PBE0-D3(BJ)/SMD//B3LYP-D4 gives the aqueous cleavage of the As-O bond of As(OH)2-OAs(OH)2 (a cluster model of the native oxide of a III-V compound of As) by water (3 further explicit waters, in pure water, associative path) (remark: this method missed its lab check; in ωB97M-V/SMD it lies below a neighboring minimum, so is no barrier from that side) a Gibbs energy of activation Δ‡G for TS1 measured from the isolated reactants (formation of the As-O bond, 25 °C) of 76.4 kJ mol⁻¹.
r2SCAN-D4/SMD//B3LYP-D4 predicts that the reaction of HO2⁻ with SiHF-Si in aqueous solution (Si-Si bond oxidation, (100)-like edge of a Si10 cage cluster capped with H) (3 further explicit waters, etchant at 1 mol/L, multistep oxidation) (remark: this method missed its lab check; no saddle was found, so a constrained structure stands in for it) has a Gibbs energy of activation Δ‡G for TS1 measured from the isolated reactants (formation of the Si-O bond, 25 °C) of 22.0 kJ mol⁻¹.
LC-ωPBE-D3(BJ)/SMD//B3LYP-D4 gives the aqueous oxidation of the Si-Si bond of Si(SiH3)F2-SiH3 (a cluster model of silicon) by H2O2 with HCl (3 further explicit waters, etchant at 1 mol/L, its parts already together, multistep oxidation) (remark: this method missed its lab check; in ωB97M-V/SMD it lies below a neighboring minimum, so is no barrier from that side) an activation free energy ΔG‡ from the isolated reactants to TS1 at 25 °C (H transfer with formation of the Si-O bond) of 49.6 kJ mol⁻¹.
ωB97M-V/SMD//B3LYP-D4 predicts that the reaction of water with SiH(SiH3)2-Cl (a cluster model for silicon previously etched with a halogen) that breaks the Si-Cl bond in aqueous solution (3 further explicit waters, in pure water, associative path) (remark: this method missed its lab check; no saddle was found, so a constrained structure stands in for it) has a Gibbs energy of activation Δ‡G for TS1 measured from the isolated reactants (formation of the Si-O bond, 25 °C) of 27.4 kJ mol⁻¹.
LC-ωPBE-D3(BJ)/SMD//B3LYP-D4 gives the aqueous cleavage of the Si-O bond of Si(OH)3-OPO(OH)2 (a cluster model of phosphosilicate glass) by acid hydrolysis with H3O⁺ (3 further explicit waters, etchant at 1 mol/L, associative path) (remark: this method missed its lab check; in ωB97M-V/SMD it lies below a neighboring minimum, so is no barrier from that side; probably too high, as the hydronium must stay beside the bond) a Gibbs energy of activation Δ‡G for TS1 measured from the isolated reactants (formation of the Si-O bond, 25 °C) of 43.5 kJ mol⁻¹, a ΔG(separated reactants → TS2) at 25 °C (H transfer) of 49.7 kJ mol⁻¹ and a G(TS3, Si-O breaking) − ΣG(isolated reactants) at 25 °C of 57.0 kJ mol⁻¹.
PBE0-D3(BJ)/SMD//B3LYP-D4 predicts that Si–N hydrolysis (cluster: Si(CH3)(OH)2-NHSiH3, model for: SiCN, reagent and solvent: water) (3 further explicit waters, in pure water, associative path) (remark: this method missed its lab check; in ωB97M-V/SMD it lies below a neighboring minimum, so is no barrier from that side) has an activation free energy ΔG‡ from the isolated reactants to TS1 at 25 °C (H transfer with formation of the Si-O bond) of 93.2 kJ mol⁻¹ and a ΔG_TS2 (Si-N breaking + 2 H transfers, T = 25 °C, relative to the free reactants) of 89.2 kJ mol⁻¹.
PBE0-D3(BJ)/SMD//B3LYP-D4 gives the aqueous cleavage of the Si-O bond of SiF3-OSi(CH3)3 (a cluster model of a silylated oxide or low-k film) by F⁻ (3 further explicit waters, etchant at 1 mol/L, associative path) (remark: this method missed its lab check; no saddle was found, so a constrained structure stands in for it) a Gibbs energy of activation Δ‡G for TS1 measured from the isolated reactants (formation of the Si-F bond, 25 °C) of 36.8 kJ mol⁻¹.
ωB97M-V/C-PCM//B3LYP-D4 predicts that the SiH(OH)2–OSiH3 + H2O reaction in aqueous solution (Si–O cleavage, cluster model of hydrogen silsesquioxane) (3 further explicit waters, in pure water, associative path) (remark: this method missed its lab check; in ωB97M-V/SMD it lies below a neighboring minimum, so is no barrier from that side) has a Gibbs energy change at 25 °C on going from the separated reactants to transition state 1 (Si-O formation accompanied by 2 H transfers) of 88.2 kJ mol⁻¹ and a Gibbs free energy of TS2 (Si–O bond cleavage with H transfer) relative to the separated reactants at 25 °C of 79.3 kJ mol⁻¹.
PBE0-D3(BJ)/SMD//B3LYP-D4 predicts that the aqueous cleavage of the W-O bond of WO2(OH)-OWO2OH (a cluster model of WO3) by HF2⁻ (3 further explicit waters, etchant at 1 mol/L, a path on which the metal first binds the new group) (remark: this method missed its lab check; in ωB97M-V/SMD it lies below a neighboring minimum, so is no barrier from that side; includes the metal's uptake of water; the metal may hold too few waters; forms with a further bridge, which can be much lower, were left out) has a Gibbs energy of activation Δ‡G for TS1 measured from the isolated reactants (formation of the W-F bond, 25 °C) of -27.2 kJ mol⁻¹ and a G(TS3, W-O breaking) − ΣG(isolated reactants) at 25 °C of -39.2 kJ mol⁻¹.
ωB97M-V/C-PCM//B3LYP-D4 gives Si–F bond scission by OH⁻(aq) in the Si(SiH3)3–F cluster representing a halogen-etched Si surface (6 further explicit waters, etchant at 1 mol/L, associative path) (remark: this method missed its lab check; in ωB97M-V/SMD it lies below a neighboring minimum, so is no barrier from that side) an activation free energy ΔG‡ from the isolated reactants to TS1 at 25 °C (H transfer with formation of the Si-O bond) of 17.3 kJ mol⁻¹.
ωB97M-V/SMD//B3LYP-D4 gives the oxidation of the Ge–H bond in the SiGe cluster model Ge(SiH3)F2–H by H2O2 in aqueous solution (3 further explicit waters, etchant at 1 mol/L, multistep oxidation) (remark: this method missed its lab check; in ωB97M-V/SMD it lies below a neighboring minimum, so is no barrier from that side) an activation free energy ΔG‡ from the isolated reactants to TS1 at 25 °C (H transfer with formation of the Ge-O bond) of 42.9 kJ mol⁻¹.
PBE0-D3(BJ)/SMD//B3LYP-D4 gives the Ge–H bond-breaking reaction between HF and the Ge(GeH3)(OH)2–H cluster model of Ge in water (3 further explicit waters, etchant at 1 mol/L, associative path) (remark: this method missed its lab check; in ωB97M-V/SMD it lies below a neighboring minimum, so is no barrier from that side) a Gibbs energy change at 25 °C on going from the separated reactants to transition state 1 (Ge-F formation accompanied by 2 H transfers) of 52.5 kJ mol⁻¹.
DLPNO-CCSD(T)/CBS//B3LYP-D4 plus ωB97M-V/SMD solvation gives Si-Si bond oxidation in an aqueous medium with HO2⁻ as the oxidant (silicon represented by a SiH(SiH3)F-SiH3 cluster) (3 further explicit waters, etchant at 1 mol/L, multistep oxidation) (remark: this method missed its lab check; no saddle was found, so a constrained structure stands in for it) a Gibbs energy of activation Δ‡G for TS1 measured from the isolated reactants (formation of the Si-O bond, 25 °C) of 26.5 kJ mol⁻¹.
LC-ωPBE-D3(BJ)/SMD//B3LYP-D4 predicts that the aqueous cleavage of the Si-O bond of Si(OH)3-OSiH3 (a cluster model of SiO2) by water (3 further explicit waters, in pure water, associative path) (remark: this method missed its lab check; in ωB97M-V/SMD it lies below a neighboring minimum, so is no barrier from that side) has a Gibbs energy of activation Δ‡G for TS1 measured from the isolated reactants (formation of the Si-O bond, 25 °C) of 58.2 kJ mol⁻¹, a Gibbs free energy of TS2 (2 H transfers) relative to the separated reactants at 25 °C of 80.0 kJ mol⁻¹ and a ΔG(TS3, H transfer) vs. separated reactants at 25 °C of 78.4 kJ mol⁻¹.
ωB97M-V/C-PCM//B3LYP-D4 gives Si–Si bond rupture in aqueous medium with HF as the etching species (silicon represented by the cluster SiH(SiH3)(OH)–SiH3) (3 further explicit waters, etchant at 1 mol/L, associative path) (remark: this method missed its lab check; in ωB97M-V/SMD it lies below a neighboring minimum, so is no barrier from that side) a Gibbs energy change at 25 °C on going from the separated reactants to transition state 1 (Si-F formation accompanied by 2 H transfers) of 65.3 kJ mol⁻¹.
r2SCAN-D4/SMD//B3LYP-D4 predicts that the aqueous oxidation of the Ge-H bond of GeH(GeH3)F-H (a cluster model of germanium) by H2O2 (3 further explicit waters, etchant at 1 mol/L, multistep oxidation) (remark: this method missed its lab check; in ωB97M-V/SMD it lies below a neighboring minimum, so is no barrier from that side) has a Gibbs energy change at 25 °C on going from the separated reactants to transition state 1 (Ge-O formation accompanied by 2 H transfers) of 45.9 kJ mol⁻¹.
ωB97M-V/C-PCM//B3LYP-D4 gives the GeH2(GeH3)-GeH3 + F⁻ reaction in water (Ge-Ge cleavage, Ge cluster model) (3 further explicit waters, etchant at 1 mol/L, direct path with no adduct) (remark: this method missed its lab check; no saddle was found, so a constrained structure stands in for it) a G(TS1) − G(separated reactants) for Ge-F formation and Ge-Ge cleavage at 25 °C of 145.0 kJ mol⁻¹.
LC-ωPBE-D3(BJ)/SMD//B3LYP-D4 gives Si–Ge oxidation by HOCl(aq) in SiGe modeled as the Si(GeH3)(OH)2-GeH3 cluster (3 further explicit waters, etchant at 1 mol/L, multistep oxidation) (remark: this method missed its lab check; in ωB97M-V/SMD it lies below a neighboring minimum, so is no barrier from that side) an activation free energy ΔG‡ from the isolated reactants to TS1 at 25 °C (H transfer with formation of the Si-O bond) of 66.9 kJ mol⁻¹.
LC-ωPBE-D3(BJ)/SMD//B3LYP-D4 predicts that NH3 attack on a GeH2(SiH3)-SiH3 cluster representing SiGe with Ge–Si bond rupture in aqueous medium (3 further explicit waters, etchant at 1 mol/L, direct path with no adduct) (remark: this method missed its lab check; no saddle was found, so a constrained structure stands in for it) has a G_rel of the first TS (Ge-N forming, Ge-Si breaking) at 25 °C, referenced to the free reactants of 178.6 kJ mol⁻¹.
ωB97M-V/C-PCM//B3LYP-D4 predicts that the oxidation of the Ge–H bond in the SiGe cluster model Ge(SiH3)2F–H by HO2⁻ in water (3 further explicit waters, etchant at 1 mol/L, multistep oxidation) (remark: this method missed its lab check; no saddle was found, so a constrained structure stands in for it) has a Gibbs energy of activation Δ‡G for TS1 measured from the isolated reactants (formation of the Ge-O bond, 25 °C) of 17.1 kJ mol⁻¹.
PBE0-D3(BJ)/SMD//B3LYP-D4 gives neutral Si–N hydrolysis of SiF3-NH2 (Si3N4 cluster model) in water (3 further explicit waters, in pure water, associative path) (remark: this method missed its lab check; no saddle was found, so a constrained structure stands in for it) a Gibbs energy of activation Δ‡G for TS1 measured from the isolated reactants (formation of the Si-O bond, 25 °C) of 22.1 kJ mol⁻¹.
r2SCAN-D4/SMD//B3LYP-D4 predicts that Si(SiH3)F2-SiH3 + OH⁻ + N(CH3)4⁺ (aqueous Si–Si cleavage, Si cluster model) (3 further explicit waters, etchant at 1 mol/L, its parts already together, associative path) (remark: this method missed its lab check; in ωB97M-V/SMD it lies below a neighboring minimum, so is no barrier from that side) has a Gibbs energy change at 25 °C on going from the separated reactants to transition state 1 (Si-O formation accompanied by 2 H transfers) of 19.3 kJ mol⁻¹.
r2SCAN-D4/SMD//B3LYP-D4 gives the hydrolysis of the Ge-H bond of GeH(SiH3)F-H (SiGe cluster model) in water (3 further explicit waters, in pure water, associative path) (remark: this method missed its lab check; no saddle was found, so a constrained structure stands in for it) a Gibbs energy of activation Δ‡G for TS1 measured from the isolated reactants (formation of the Ge-O bond, 25 °C) of 23.7 kJ mol⁻¹.
PBE0-D3(BJ)/SMD//B3LYP-D4 predicts that HF attack on a SiH2(GeH3)-GeH3 cluster representing SiGe with Si–Ge bond rupture in aqueous medium (3 further explicit waters, etchant at 1 mol/L, associative path) (remark: this method missed its lab check; in ωB97M-V/SMD it lies below a neighboring minimum, so is no barrier from that side) has a Gibbs energy change at 25 °C on going from the separated reactants to transition state 1 (Si-F formation accompanied by 2 H transfers) of 72.1 kJ mol⁻¹ and a ΔG(TS3, H transfer) vs. separated reactants at 25 °C of 89.4 kJ mol⁻¹.